Simulation summary

TiAl2Cl8 (No. 15), neutral Ti vacancy (V_Ti), 44-atom host supercell by HSE06+D3(BJ) → calculated ε(lowest unoccupied) − ε(highest occupied) 0.805 eV, net spin magnetisation per cell 4 μB, maximum site-projected spin moment 1.629 μB
PoSbBr (No. 156), Bi atom occupying a Po lattice site (Bi_Po), sublattice concentration 1/9 by rVV10 → calculated ε(lowest unoccupied) − ε(highest occupied) 0.000 eV
sanmartinite (ZnWO4), Ge atom occupying a Zn lattice site (Ge_Zn), sublattice concentration 1/4 by HSE06 → calculated ε(lowest unoccupied) − ε(highest occupied) 2.138 eV
stannite Cu2ZnSnSe4, Hf atom occupying a Cu lattice site (Hf_Cu), sublattice concentration 1/8 by HSE03 → calculated ε(lowest unoccupied) − ε(highest occupied) 0.000 eV
MgAl2O4 (No. 141), Te atom occupying an Al lattice site (Te_Al), sublattice concentration 1/8 by PBEsol → calculated ε(lowest unoccupied) − ε(highest occupied) 0.415 eV
Na2Ca2C3O9 (No. 38), Cl atom occupying an O lattice site (Cl_O) (site 3 of 4), Cl doping level: 11.1% by LDA → calculated ε(lowest unoccupied) − ε(highest occupied) 0.847 eV
MoSTe (No. 62), N atom occupying a S lattice site (N_S), sublattice concentration 1/8 by HSE06+D3(BJ) → calculated ε(lowest unoccupied) − ε(highest occupied) 0.000 eV
Sn3Ge4Si5 (No. 6) by WC → calculated ε(lowest unoccupied) − ε(highest occupied) 0.000 eV
TaP (I41md), neutral C interstitial, 36-atom cell by LDA → calculated ε(lowest unoccupied) − ε(highest occupied) 0.000 eV
thortveitite (Sc2Si2O7) (C2/m), Pd substituting for Sc, 25% Pd by DSH → calculated ε(lowest unoccupied) − ε(highest occupied) 4.008 eV, net spin magnetisation per cell 1 μB, maximum site-projected spin moment 0.734 μB
Mn2CoAl (No. 216), Si atom occupying an Al lattice site (Si_Al), sublattice concentration 1/8 by B1WC → calculated ε(lowest unoccupied) − ε(highest occupied) 0.000 eV, net spin magnetisation per cell 65 μB, maximum site-projected spin moment 3.695 μB
stannite Cu2CdSnSe4 (I-42m), O substituting for Se, 1 in 16 by SOGGA11 → calculated ε(lowest unoccupied) − ε(highest occupied) 0.000 eV
Hg2SeTe (No. 156), Br atom occupying a Te lattice site (Br_Te) (site 1 of 3), sublattice concentration 1/9 by HSE06 → calculated ε(lowest unoccupied) − ε(highest occupied) 0.000 eV
Sc6AlN7 (No. 166), C atom occupying a N lattice site (C_N) (site 1 of 4), C doping level: 14.3% by r2SCAN → calculated ε(lowest unoccupied) − ε(highest occupied) 0.000 eV
RbKCa2Sb2 (P4mm), Ba substituting for Rb, 1 in 4 by HSE06 → calculated ε(lowest unoccupied) − ε(highest occupied) 0.000 eV
PdSiS2Se (No. 12), Bi atom occupying a Se lattice site (Bi_Se), sublattice concentration 1/6 by HSE03 → calculated ε(lowest unoccupied) − ε(highest occupied) 0.731 eV, net spin magnetisation per cell 1 μB, maximum site-projected spin moment 0.176 μB